Simulation summary

When a surface Ti atom (bonded to 8 Si, and to Cl of the adsorbate; level with the adsorbate-free surface's top heavy atom; one of 2 alike) beside intact adsorbed SiHCl3 on clean C54-TiSi₂(001) slab (coverage 0.64 per nm²) is calculated with r2SCAN ΔSCF on r2SCAN+rVV10 geometries (remark: its lab check passed, but had no case like this; the thin slab distorts; the surface is metastable, as it has a lower form; its calibration, in a metal, may not carry over; at best metastable, as a reacted form is lower), the core-level Ti 2p3/2 binding energy (from the Fermi level, calibrated to one measured line) is 453.85 eV. We ran r2SCAN-D4//ωB97X-D3(BJ) on the process TaS(g) + e⁻ → Ta(g) + S⁺(g) + 2e⁻ (remark: not checked against measurements; includes a large, rough spin-orbit shift; a ground state's spin is unsure; an atom's spin-orbit lowering may be too small) and found that its thermochemical threshold energy at 0 K is 15.93 eV. We ran ωB97M-V//ωB97X-D3(BJ) on the gas-phase reaction Hf(CH3O)(MeCp)2(CH3) + C6H5OH → Hf(OC6H5)(CH3O)(MeCp)2 + CH4 (second reactant: a molecular model of a phenolic hydroxyl; surface modeled: an oxidised carbon mask, or a resist) (remark: not checked against measurements) and found that its reaction enthalpy at 298 K is -177.0 kJ/mol, its Gibbs energy of reaction at 100 °C and 1 bar is -159.8 kJ/mol, its Gibbs energy of reaction at 200 °C and 1 bar is -153.8 kJ/mol, its Gibbs energy of reaction at 300 °C and 1 bar is -147.5 kJ/mol and its Gibbs energy of reaction at 400 °C and 1 bar is -140.9 kJ/mol. We ran PBEsol on Y-doped AlN in the planar-constrained layered hexagonal phase (8.33% overall cation substitution, dopants only in every other (0001) plane) (stress-free, Al44Y4N48 cell) (remark: not checked against measurements) and found that its lattice constant a is 3.353 Å and its lattice constant c is 4.271 Å. We ran r²SCAN on a Ga atom (bonded to 4 O; 3.19 Å from the defect) at interstitial H (charge -1; as a hydroxyl; nearest metals Ga at 2.4 Å, Ga at 2.5 Å, In at 2.6 Å, Ga at 2.7 Å and In at 2.9 Å) in amorphous 1:4:1 indium-gallium-zinc oxide (remark: not checked against measurements; a learned potential made the glass; metals trap two of the electrons, and in HSE06 such forms are almost never as stable as charge +1; includes a lasting rearrangement of the glass; without the cell's charged background, about 0.2 eV higher per unit of positive charge; with the core hole its sign may differ) and found that its initial-state Ga 1s binding-energy shift (relative to its element's mean in the defect-free film) is -0.17 eV and its initial-state Ga 1s binding-energy shift (relative to the same atom without the defect) is -0.47 eV. When oxygen-vacancy–nitrogen complex near the interface of an amorphous Al₂O₃ film on amorphous In₃GaZn₂O₈ (0.4 Å into the amorphous In3GaZn2O8 from interface 1) is calculated with HSE06 (remark: one site in one model; not checked against measurements), the binding energy (positive if bound) relative to a free N atom (charge +1 before and after) is 2.88 eV and the binding energy (positive if bound) relative to a free N atom (charge 0 before and after) is 3.81 eV. When Br₄MoO [#2] is calculated with rev-vdW-DF2 (remark: not checked against measurements; has imaginary modes), the formation energy (from solid Mo and O₂ gas and Br₂ gas) is -1.02 eV/atom. We ran r2SCAN+rVV10 on tetragonal (P42/nmc) Hf0.5Zr0.5O2 with Si on 6.25% of the cation sites and uncompensated vacancies on 1.56% of the O sites (stress-free, one quasi-random Hf15Zr15Si2O63 cell) (remark: the tetragonal cell is distorted, and is tetragonal only on average) and found that its mean Bader charge of Si is 3.30 e, its mean Bader charge of Hf is 2.74 e, its mean Bader charge of Zr is 2.62 e and its mean Bader charge of O is -1.38 e. We ran r2SCAN with HSE06 band edges on a Ta substitutional on Al in wurtzite aluminium nitride (in the growth that favours it most, with chemical potentials relative to the elements of -0.38 eV for Ta and -0.94 eV for Al) (remark: not checked against measurements) and found that its formation energy with Fermi level at valence band top (charge +2) is -3.52 eV, its formation energy with Fermi level at valence band top (charge +1) is -0.08 eV, its formation energy with Fermi level at valence band top (charge 0) is 4.04 eV, its formation energy with Fermi level at valence band top (charge -1) is 9.31 eV, its formation energy with Fermi level at valence band top (charge -2) is 15.10 eV and its formation energy with Fermi level in mid gap is 2.08 eV. When a Hf substitutional on Si in β-trisilicon tetranitride [#176] is calculated with HSE06 (remark: spin-orbit coupling matters here, and is left out; less sure for a partly filled d or f shell; the host's gap may be too narrow), the transition level above valence band (0/-1) is 4.73 eV, the transition level below conduction band (0/-1) is 1.04 eV, the transition level above valence band (-1/-2) is 5.01 eV and the transition level below conduction band (-1/-2) is 0.76 eV. When the gas-phase reaction InMe2(OtBu) → InMe2(OH) + Me2C=CH2 is calculated with transition-state theory on CCSD(T)//PBE0-D3(BJ) (remark: not checked against measurements), the log10 of the high-pressure rate constant in s⁻¹ (200 °C) is -14.3, the log10 of the high-pressure rate constant in s⁻¹ (300 °C) is -9.4 and the log10 of the high-pressure rate constant in s⁻¹ (400 °C) is -5.9. When the ligand transfer F* + SiCl2(CH3)2 → Cl* + SiFCl(CH3)2, which hands Cl to a top Al atom (originally bonded to 2 O and 2 F) on a-Al₂O₃ surface, F surface density 7.2 nm⁻² (1.11 nm² cell) is calculated with r2SCAN+rVV10 (remark: one patch of a glass that a learned potential made; the surface is metastable, as it has a lower form), the Bader charge of the reacting Al atom at the transition state is 2.60 e, the Bader charge of the reacting F atom at the transition state is -0.89 e, the Bader charge of the reacting Si atom at the transition state is 2.94 e and the Bader charge of the reacting Cl atom at the transition state is -0.79 e. We ran CCSD(T)//ωB97X-D3(BJ) on dissociative ionization of gaseous HfCl(NH₂)₂ by electron impact to give HfCl(NH₂) + NH₂⁺ + 2 e⁻ (remark: not checked against measurements; the spin-orbit correction may lower a closed shell slightly too much) and found that its thermochemical threshold energy at 0 K is 15.43 eV. We ran BEEF-vdW on rescaled rev-vdW-DF2 geometries on Ti in place of one Si atom 0.4 Å below the Si-terminated NbSi2(10-12) surface (remark: the same calculation in rev-vdW-DF2 missed its lab check on pure metals) and found that its substitution energy (Ti taken from solid Ti, Si returned to solid Si) is 0.94 eV and its segregation energy (from the like site 4.1 Å deep, negative if this site is favored) is -0.06 eV. When the fifth transition state in the aqueous cleavage of the Si-O bond of Si(OSiH3)2(OH)-OH (a cluster model of SiO2) by HF with H3O⁺ (3 further explicit waters, etchant at 1 mol/L, its parts already together, associative path; at this point: Si-O breaks) is calculated with ωB97M-V/SMD//B3LYP-D4, the Si-O Wiberg bond order (bond to the leaving group) is 0.19, the intrinsic atomic orbital charge on the central Si is 1.97 e and the intrinsic atomic orbital charge on the leaving O is -0.74 e. We ran ωB97M-V/SMD//B3LYP-D4 with 12 explicit outer waters on the water-solvated [CrF₂(H₂O)₃] complex (square pyramidal, quintet) and found that its total intrinsic atomic orbital charge on the outer waters is 0.09 e. We ran B2GP-PLYP-D3(BJ)//ωB97X-D3(BJ) on the gas-phase ion-pair formation e⁻ + AlMe(nBu) → AlMe⁺ + nBu⁻ + e⁻ (remark: not checked against measurements) and found that its thermochemical threshold energy at 0 K is 9.45 eV. We ran B2GP-PLYP-D3(BJ)//ωB97X-D3(BJ) on Cl atom loss from gaseous ScCl₃(AsH₃) to form ScCl₂(AsH₃) (remark: not checked against measurements) and found that its bond dissociation energy at 0 K is 5.42 eV. When a V_O defect in the vicinity of the polar-face 4H-SiC/nitrided SiO₂ interface (2.0 Å into the amorphous SiO2 from interface 1, the Si face, (0001), of 4H-SiC against nitrided SiO2, at a site bonded to 2 Si) is calculated with HISS (remark: one site in one model; shallow levels aren't counted; probably a metastable form), the stable charge with the Fermi level at the VBM of 4H-SiC is 2 e. We ran PBEsol on the band of the Si-H stretch of SiH bonded to three C (the higher in wavenumber of 2 such; 2 modes per cell) at the reacting site before the step SiH4(g) → SiH3* + H* (at two bonded surface atoms (bare Si and bare C)) on otherwise H-covered 4H-SiC(11-20) (1.1 nm² cell) (remark: not checked against measurements) and found that its infrared intensity (per cell, field normal to the surface) is 35 km/mol. We ran HSE06 on r2SCAN geometries on an O atom (bonded to 4 In; 2.69 Å from the defect) at an O vacancy (charge 0; the missing O was bonded to 2 In and 1 Zn; nearest metals In at 1.7 Å, Zn at 1.8 Å, In at 1.9 Å, In at 3.3 Å and Zn at 3.3 Å) in amorphous 3:1:1 indium-gallium-zinc oxide (remark: such values missed their lab check; a learned potential made the glass; it may ionize in a larger cell; includes a lasting rearrangement of the glass) and found that its quadrupole coupling C_Q of ¹⁷O is 2.44 MHz. We ran LAK ΔSCF on r2SCAN geometries on a Ga atom (neighbours O at 1.79, 1.81, 1.88 and 1.98 Å; nearest metal Ga at 2.90 Å; 2.81 Å from the defect) at interstitial H (charge +1; as a hydroxyl; nearest metals Zn at 2.4 Å, Zn at 2.5 Å, In at 2.6 Å, Ga at 2.6 Å and In at 2.7 Å) in amorphous 1:3:2 indium-gallium-zinc oxide (remark: not checked against measurements; a learned potential made the glass; without the cell's charged background, about 0.2 eV higher per unit of positive charge) and found that its core-level Ga 2p binding-energy shift (relative to its element's mean in the defect-free film) is 0.28 eV. When the O atom (of those within 4 Å) whose 1s level changes most at interstitial H (charge -1) in non-crystalline InGaZnO₄ formed by cooling at 3 kelvin per picosecond is calculated with r²SCAN (remark: such values missed their lab check; a learned potential made the glass; most sites include a lasting rearrangement of the glass; most sites probably have a lower form), the size of the quadrupole coupling C_Q of ¹⁷O (mean over 28 sites) is 3.85 MHz, the size of the quadrupole coupling C_Q of ¹⁷O (lowest of 28 sites) is 1.99 MHz, the size of the quadrupole coupling C_Q of ¹⁷O (highest of 28 sites) is 5.96 MHz, the scatter (1σ) of the size of the quadrupole coupling C_Q of ¹⁷O (over 28 sites) is 1.11 MHz, the size of the quadrupole coupling C_Q of ¹⁷O (mean over the 3 sites where it's bonded to 2 Ga and 1 Zn) is 4.33 MHz and the size of the quadrupole coupling C_Q of ¹⁷O (mean over the 5 sites where it's bonded to 2 In, 1 Ga and 1 Zn) is 3.40 MHz. We ran r2SCAN+rVV10 on wurtzite AlN co-doped with Mg (16.7% of cation sites) and Ti (16.7% of cation sites) ((0001) film at +3% biaxial strain, one quasi-random Al32Mg8Ti8N48 cell) (remark: this method missed its lab check) and found that its optical permittivity perpendicular to c is 5.05 and its optical permittivity along c is 5.41.